DFT results

Calculations on NaLiAl2S4 [P3m1] (1 + 1 superlattice) with PBEsol (remark: doubtful: the gap is so narrow that the bands may be inverted) yield an electron band mass of 0.27 m₀.
Calculations on CoNiTa4 [P4/mmm] (1 + 1 superlattice) with PBE (remark: doubtful: it includes the strain energy of another functional's geometry) yield a formation enthalpy of 0.29 eV per atom.
With AM05, we obtain for Cd2MnNiS4 [P3m1] (2:2 superlattice) a near-Fermi-level density of states (DOS, window half-width ≈ 0.4 eV) of 0.423 states/eV per atom, a spin polarization near the Fermi level of -20.94 % and a largest on-site spin moment of 4.264 μ_B.
Calculations on a free-standing 2D crystal of GaSe (gallium monoselenide) (parallel bilayer, Se-on-Ga stacking) with vdW-DF-cx yield an IP of 5.46 eV.
With PBEsol, we obtain for TiHfCN [P4/mmm] a cell volume per atom of 10.9 Å3/atom.
With SCAN, we obtain for ZrSnSe2S2 [Cmm2] (2:2 superlattice) a near-Fermi-level density of states (DOS, window half-width ≈ 0.4 eV) of 0.145 states/eV per atom.
Measurements on NbTe4 (P4/mcc) find a = 6.499, c = 6.837 Å (subcell of superstructure). With PBE, we obtain for NbTe4 (niobium tetratelluride) [P4/mcc] a unit-cell edge length a of 6.623 Å, a cell length c of 6.927 Å, a mass density of 6.594 g/cm^3, an average distance from each atom to its closest neighbor of 2.902 Å and an average distance from Nb to its 8 nearest neighbors of 2.902 Å.
Calculations on ZrNbSi2 [Immm] with PET-MAD-S 1.6 (machine-learned potential) yield a maximum phonon frequency at Γ (simulation cell) of 359.4 cm⁻¹.